First-principles data

Within PBE, orthorhombic Li2Ce2Si3 (Cmcm) is found to have a calculated band gap of 0.00 eV.